{"formula": "ordered CuTa₀.₅Nb₁.₅Sb₃", "sg": "Fmm2", "xc": "WC", "remark": "doubtful: it includes the strain energy of another functional's geometry", "energy of mixing from CuNb2Sb3 and CuTa2Sb3 in the P-4m2 structure [meV/atom]": -0.727}